* PtCo₃Sn₂Si₂ (Pm, monoclinic), lattice parameters set to PtCo₃Ge₂Si₂ values: DFT-r2SCAN density of states within about 0.2 eV of the Fermi energy 0.411 states/eV per atom
* L12 TaCo₃ (Pm3̄m, cubic): DFT-PBE density of states within about 0.2 eV of the Fermi energy 0.981 states/eV per atom, average vF 2.505 10⁵ m/s
* IrNiGeSi (P2₁/m, monoclinic): DFT-r2SCAN density of states within about 0.2 eV of the Fermi energy 0.259 states/eV per atom
* Fe₂CoPt (P6̄m2, hexagonal): DFT-r2SCAN density of states within about 0.2 eV of the Fermi energy 1.072 states/eV per atom, average vF 2.807 10⁵ m/s, spin polarization around the Fermi energy -71.29 %, highest spin magnetic moment among all atomic sites 2.942 μ_B